Computed values

crystal  symmetry  system  functional  remark  result
SrRu2Se6  No. 162  -  r2SCAN meta-GGA  -  density of states within about 0.2 eV of the Fermi energy 0.323 states/eV per atom
MgCd2Zn4Te7  No. 160  (0001)-plane biaxial strain: +0.75%  r2SCAN meta-GGA  -  mh* (harmonic average over directions) 0.310 m_e; strain-induced change in total energy 0.832 meV per atom; average in-plane normal stress (+ tensile, − compressive) 0.625 GPa
Cs2SrClI3  No. 71  -  DFT (PBEsol)  -  average electron effective mass 0.34 m_e
VCoFe  No. 129  -  DFT (PBEsol)  -  mass density 8.181 g/cm³; mean nearest-neighbour distance 2.392 Å; cell parameter a 2.888 Å; c lattice constant 8.068 Å; average nearest-neighbor distance at the 8-coordinate Co site 2.448 Å
Sc4AlInSi4  No. 83  +4.5% shear, axes [110] and [001]  DFT (PBEsol)  -  density of states within about 0.2 eV of the Fermi energy 0.362 states/eV per atom; strain-induced change in total energy 10.48 meV per atom; shear stress τ 4.239 GPa
Rh4CuAl5  No. 123  (001)-plane biaxial strain: -1.2%  SOGGA11  doubtful  density of states within about 0.2 eV of the Fermi energy 0.250 states/eV per atom
Ti2NbVO8  No. 10  (001)-plane biaxial strain: +0.5%  r2SCAN meta-GGA  -  longest center-to-vertex distance in the V coordination polyhedron 2.006 Å; relative change in the (001) interplanar spacing -0.489 %
C32H16O6  P21/c  -  r2SCAN+D3(BJ)  without LO-TO splitting  highest optical phonon frequency at Γ 3215 cm^-1
Zr4Pd5In  No. 123  uniaxial strain ε = +2% along [110]  AM05  -  theoretical Eg 0.00 eV
Ag2CdSnS2Se2  No. 39  -  r2SCAN meta-GGA  -  formation energy per atom -0.34 eV atom⁻¹
MgZn4S3Se2  No. 119  -  PET-MAD-S 1.6 (machine-learned potential)  -  compression modulus 66 GPa
C4H12I4N2  No. 2  -  r2SCAN meta-GGA  without LO-TO splitting  highest optical phonon frequency at Γ 3237 cm^-1
GaB2NSb2  No. 156  -  PET-MAD-S 1.6 (machine-learned potential)  -  compression modulus 102 GPa
NbSn2S2Se4  P3m1  -2.4% biaxial strain in the (0001) plane  r2SCAN+D3(BJ)  -  density of states within about 0.2 eV of the Fermi energy 0.496 states/eV per atom; strain-induced change in total energy 15.24 meV per atom; average in-plane normal stress (+ tensile, − compressive) -4.455 GPa
Ca2AuCu4As3  No. 115  (001)-plane biaxial strain: +1.2%  r2SCAN meta-GGA  doubtful  strain-induced change in total energy 1.397 meV per atom
Sr2PbB3P3O15  No. 5  -  r2SCAN meta-GGA  -  shortest B–neighbor distance in the first coordination shell 1.435 Å; longest center-to-vertex distance in the B coordination polyhedron 1.519 Å
Cd2Hg2SeTe3  No. 42  -  Stillinger-Weber (force field)  -  isotropic shear modulus μ (Hill approximation) 18.53 GPa; VRH-averaged elastic modulus E 48.85 GPa; Hill-averaged Poisson ratio 0.318; polycrystalline longitudinal sound velocity 3.151 km s⁻¹; polycrystalline transverse sound velocity 1.628 km s⁻¹; elastic Debye temperature θD 170.4 K
Ti5WC2  No. 6  -  rMS-RPBEl  -  theoretical Eg 0.00 eV
TiW2Re4  I4mm  -  SCAN+rVV10  -  density of states within about 0.2 eV of the Fermi energy 0.719 states/eV per atom
MgBeHg4S6  No. 8  -  revTPSS  -  theoretical direct band gap 0.857 eV
Na3Mn2BiO6  No. 5  (001)-plane biaxial strain: +2.25%  DD-r2SCANH  -  theoretical Eg 2.55 eV
Ag3CuSe2  No. 155  -  SevenNet-l3i5 (machine-learned potential)  -  atomic volume 22.0 Å3/atom
C22H18N4O6S2  No. 14  uniaxial [100] strain of +1.5%, laterally clamped  r2SCAN+D3(BJ)  doubtful  average electron effective mass 5.34 m_e
VCu3  No. 194  -  OFR2  not the ground state  density of states within about 0.2 eV of the Fermi energy 0.858 states/eV per atom; spin polarization near the Fermi level 16.84 %; largest single-site spin moment (m_max) 1.574 μB
W2Ru7Co  No. 156  -  BEEF-vdW  -  net spin moment 0.04 Bohr magnetons per atom
Au3TaSe4  No. 46  -  r2SCAN meta-GGA  -  density of states within about 0.4 eV of the Fermi energy 0.362 states/eV per atom; energy per atom referenced to the P-43m atomic arrangement 155.8 meV per atom
CsScSSe  No. 160  -  SevenNet-l3i5 (machine-learned potential)  -  compression modulus 40 GPa
Pd2Pb  No. 194  (0001)-plane biaxial strain: -1%  EAM (force field)  -  atomic volume 19.3 Å3/atom
Ca5Pt4  C2/m  -  MGGAC  doubtful  density of states within about 0.2 eV of the Fermi energy 0.271 states/eV per atom
rutile tantalum dioxide  No. 136  -  r2SCAN meta-GGA  -  density of states within about 0.2 eV of the Fermi energy 0.379 states/eV per atom
BaAg2GeS4  No. 23  -  r2SCAN meta-GGA  -  compression modulus 42 GPa
Pt5PbP  No. 123  (110)-plane biaxial strain: +2.4%  HSEsol+SOC  -  density of states within about 0.2 eV of the Fermi energy 0.300 states/eV per atom